Calculated properties

| Crystal | System | Theory | Remark | Energy of the conduction valley at K relative to the valley between Γ and K (undoped host) [eV] | Change on doping in the energy of the conduction valley at K relative to the valley between Γ and K [eV] |
|---|---|---|---|---|---|
| 2H-MoS2 (P63/mmc) with F on 6.25% of the S sites (2.3×10²¹ cm⁻³) | bulk layered crystal, periodic array of neutral dopants, at the undoped r2SCAN+rVV10 lattice, site symmetry m, no spin-orbit coupling | TASK on r2SCAN+rVV10 geometries | not checked against measurements; another form is close in energy, and other methods may prefer it | -0.071 | -0.024 |